Simulation summary

InSe (No. 92) by mTASK → computed min. direct gap 2.462 eV [experiment: InSe (layered): smallest direct gap 1.42 eV (optical)]
HgGaBr4 (No. 2), +1.5% (001) biaxial strain by HSE06+D3 → computed min. direct gap 3.555 eV, E(ε) − E(0) 0.183 meV per atom, average in-plane stress (tensile positive) 0.191 GPa